1. delafossite CuCoO2 in R-3m: r2SCAN+U bulk modulus 201 GPa
2. Tl2In3Ga3Te14 in I-4: r2SCAN computed band gap Eg 0.94 eV
3. Au8 Si3 in Ibam, #72: r2SCAN theoretical density 14.04 g/cm³, E_compound − E_competing phases 175 meV/atom, cohesive energy 3.60 eV per atom, N(EF) 0.33 per eV per atom
4. Ca2 O8 Pd1 V2 in P2₁/c, #14: r2SCAN+rVV10 net magnetic moment μ 0.00 μ_B/atom
5. Au1 La1 Te1 in Pnma, #62: PBEsol bulk modulus 65 GPa
6. Ac1 Ga1 O3 in R3̄c, #167: r2SCANh (remark: without LO-TO splitting) highest Γ-point phonon frequency 733 cm-1
7. B4 Ba4 Be4 Cl2 I1 K1 O18 V2 in P4₂nm, #102: PBEsol bulk modulus 48 GPa
8. F10 K4 Ni3 in I4/mmm, #139: r2SCAN+U largest site-resolved magnetic moment 1.74 μB, Js 0.00 T, energy advantage of parallel spin alignment over the best alternative arrangement -64 meV per magnetic atom
9. InGa2N3 in Cc: HSE06 computed min. direct gap 2.16 eV
10. Ce2O2Se in I4/mmm: r2SCAN formation energy -3.31 eV per atom
11. Mg1 Y3 in R3̄m, #166: r2SCAN mean atomic volume 31.9 Å³/atom
12. CaV2O6 in C2/m: r2SCAN ε∞ (r2SCAN) 3.74